Calculated properties

Task: estimate the PBE result for Ir3Al4 (C2/m).
Answer: formation energy -0.48 eV/atom

Q: What does PBE+D4 give for ordered Cd₀.₅Zn₀.₅Se₀.₅Te₀.₅ (R3m, No. 160) (remark: doubtful: it includes the strain energy of another functional's geometry)?
A: The formation energy is -0.41 eV/atom.

Q: What does PBE give for CuIn₂ (C2/m, No. 12)?
A: The formation energy is 0.10 eV/atom.

Q: What does r2SCAN give for anti-CdI2-type Ti₂O?
A: The formation energy is -1.99 eV/atom.

Q: What does rev-vdW-DF2 give for a freestanding sheet of GeSb₂Se₂Te₂ (R3m, No. 160) (1L) (remark: doubtful: it includes the strain energy of another functional's geometry)?
A: The formation energy is -0.10 eV/atom.

Q: What does r2SCAN give for W₂MoO₉ (P3̄m1, No. 164) (remark: doubtful: it includes the strain energy of another functional's geometry)?
A: The formation energy is -2.18 eV/atom.

Q: What does PBE+D3(BJ) give for CsLaNF (R3m, No. 160) (remark: doubtful: it includes the strain energy of another functional's geometry)?
A: The formation energy is -1.89 eV/atom.

Task: estimate the MACE-MPA-0 (machine-learned potential) result for ordered ZnS₀.₅Se₀.₅ (R3m, No. 160).
Answer: formation energy -0.76 eV/atom

Q: What does PBEsol give for MgAl₂Si₂ (P3̄m1, No. 164)?
A: The formation energy is -0.01 eV/atom.

Q: What does SevenNet-0 (machine-learned potential) give for Fe₃NiB₄ (Pm, No. 6)?
A: The formation energy is -0.39 eV/atom.

Task: estimate the PBE result for Cd₂H₃F (Pn3̄m, No. 224) (remark: doubtful: it includes the strain energy of another functional's geometry).
Answer: formation energy -0.12 eV/atom

Q: What does MACE-MPA-0 (machine-learned potential) give for Na₂Ba₆BiSbO₁₂ (R3̄, No. 148)?
A: The formation energy is -2.31 eV/atom.

Task: estimate the LDA result for K₂PbP₃ (R3̄m, No. 166).
Answer: formation energy -0.10 eV/atom

Q: What does PET-MAD-S 1.6 (machine-learned potential) give for InAlPSb (P3m1)?
A: The formation energy is -0.26 eV/atom.

Task: estimate the SevenNet-0 (machine-learned potential) result for SnSi₂O₆ (C2, No. 5).
Answer: formation energy -2.34 eV/atom

Q: What does PBE give for LaPO4 (I41/amd) (remark: doubtful: it includes the strain energy of another functional's geometry)?
A: The formation energy is -3.00 eV/atom.
In the lab, LaPO4 (monoclinic, P21/c) shows a formation enthalpy of -1912.5 kJ/mol, or -3.3036 eV/atom (298 K).

Task: estimate the PBEsol result for Ta₃Nb₃PN₅ (C2, No. 5).
Answer: formation energy -1.12 eV/atom

Q: What does LDA give for Sn₂CdSeTe₂ (P2₁/m, No. 11) (remark: doubtful: it includes the strain energy of another functional's geometry)?
A: The formation energy is -0.26 eV/atom.

Q: What does PBEsol give for HfGeSi₄N₈ (Pm, No. 6)?
A: The formation energy is -0.99 eV/atom.

Q: What does PET-OMat-S (machine-learned potential) give for NiFe (Cmmm, No. 65)?
A: The formation energy is -0.03 eV/atom.

Task: estimate the PBE result for PdNiGe2 (P21/m).
Answer: formation energy -0.36 eV/atom

Task: estimate the PBE result for TiCoNi₂Al₂ (P3m1, No. 156).
Answer: formation energy -0.58 eV/atom

Q: What does PBEsol give for Ta2NbN3 (P-62m)?
A: The formation energy is -1.37 eV/atom.

Q: What does PBE+D3(BJ) give for AgPS₃ (C2/m, No. 12) (remark: doubtful: it includes the strain energy of another functional's geometry)?
A: The formation energy is -0.20 eV/atom.